Simulation summary

1. a-InGaZnO$_4$ (cooling rate 3 K/ps), Ga atom (bonded to 4 O; 3.52 Å from the defect) at interstitial H (charge -1; as H on metal; nearest metals Ga at 1.6 Å, In at 2.1 Å, Zn at 2.6 Å, Zn at 3.2 Å and Zn at 3.3 Å): DFT (r2SCAN) (remark: not checked against measurements; a learned potential made the glass; usually not the lowest form at this charge; includes a lasting rearrangement of the glass; without the cell's charged background, about 0.2 eV higher per unit of positive charge; with the core hole its sign may differ) initial-state Ga 1s core-level shift (CLS) from the mean Ga binding energy in the defect-free film -0.52 eV, initial-state ΔBE(Ga 1s) vs. the same atom without the defect -0.08 eV